1. CuSnSrZn2 (No. 44): DFT-PBEsol (remark: without LO-TO splitting) highest-frequency Γ mode without LO–TO splitting 200 cm^-1
2. Se4TaTe4W3 (No. 25): r²SCAN+rVV10 (remark: without LO-TO splitting) highest-frequency Γ mode without LO–TO splitting 271 cm^-1
3. TaTe4 (P4/mcc), +2.25% shear strain between [110] and [001]: DFT-r2SCAN (remark: without LO-TO splitting) highest-frequency Γ mode without LO–TO splitting 177 cm^-1
4. Nb3Pt4 (I4/mmm): DFT-HSE06 (remark: without LO-TO splitting) highest-frequency Γ mode without LO–TO splitting 249 cm^-1
5. silicon ditelluride (SiTe2) (No. 72), +1.5% biaxial strain parallel to (001), zero out-of-plane strain: r²SCAN+D3(BJ) (remark: without LO-TO splitting) highest-frequency Γ mode without LO–TO splitting 414 cm^-1
6. CHf2N3Nb2 (No. 123): DFT-PBEsol (remark: without LO-TO splitting) highest-frequency Γ mode without LO–TO splitting 636 cm^-1
7. SnSi7 (I-42m), at 2 GPa: DFT-PBEsol (remark: without LO-TO splitting) highest-frequency Γ mode without LO–TO splitting 513 cm^-1
8. ordered Sc0.5In0.25Al0.25N (No. 156): DFT-PBEsol (remark: without LO-TO splitting) highest-frequency Γ mode without LO–TO splitting 719 cm^-1